DFT results

Sc4BiSe3 in P2/c, #13 by HSE (remark: doubtful: it includes the strain energy of another functional's geometry) -> heat of formation -1.49 eV per atom
petzite Ag3AuTe2 by GGA-PBEsol -> heat of formation -0.03 eV per atom
Ir2Si in P-62m, #189 by SevenNet-0 (machine-learned potential) -> heat of formation -0.46 eV per atom
CsNaTlPO4 in I-4 by WC -> heat of formation -1.97 eV per atom
Zr3In2S6 in C2/m, #12 by r²SCAN -> heat of formation -1.44 eV per atom
HfPtS4 in C2/m by rSCAN (remark: doubtful: it includes the strain energy of another functional's geometry) -> heat of formation -1.05 eV per atom
Ti4Ag3Au5 in I4mm, #107, I4mm order with 60% unlike pairs by r²SCAN -> heat of formation -0.23 eV per atom
InPTe in C2/m, #12 by optB88-vdW -> heat of formation -0.07 eV per atom
In3GaAl2P6 in C222 by AM05 (remark: doubtful: it includes the strain energy of another functional's geometry) -> heat of formation -0.33 eV per atom
SnGe3Pb6 in R3m, #160 by rSCAN (remark: doubtful: it includes the strain energy of another functional's geometry) -> heat of formation 0.25 eV per atom
LaSi3 in Pm-3m, #221 by GGA-PBEsol -> heat of formation -0.26 eV per atom
Y5CSe4 in I4/m by AM05 (remark: doubtful: it includes the strain energy of another functional's geometry) -> heat of formation -1.56 eV per atom
AgScTeS in I2_12_12_1, #24 by DFT-LDA (remark: doubtful: it includes the strain energy of another functional's geometry) -> heat of formation -0.83 eV per atom
Ti2MnPt2CoAl2 in P-4m2 by N12 -> heat of formation -0.76 eV per atom
Sc3BiSeS5 in P2_1/m, #11 by GGA-PBEsol -> heat of formation -1.51 eV per atom
SnMn2F6 in P-31m, #162 by HSE -> heat of formation -2.67 eV per atom
VWSe3Te in C2/m, #12 by r2SCAN+rVV10 -> heat of formation -0.47 eV per atom
Ru2NiAl2 in I4mm, #107 by LAK (remark: doubtful: it includes the strain energy of another functional's geometry) -> heat of formation -0.46 eV per atom
Pb3TaZr2O9 in P-3m1, #164 by r²SCAN -> heat of formation -2.57 eV per atom
Pt7Pd in Fm-3m by r²SCAN -> heat of formation -0.01 eV per atom
Mg2ZrTaN4 in Imma, #74, Imma order with 62% unlike pairs by r2SCAN+SOC (remark: doubtful: it includes the strain energy of another functional's geometry) -> heat of formation -1.41 eV per atom
MnNbSe3 in P2_1/m, #11 by rVV10 -> heat of formation -0.62 eV per atom
AsSeBr in P3m1 by rev-vdW-DF2 -> heat of formation -0.41 eV per atom
Ca4AuCu3 in Pmm2, #25 by r²SCAN -> heat of formation -0.30 eV per atom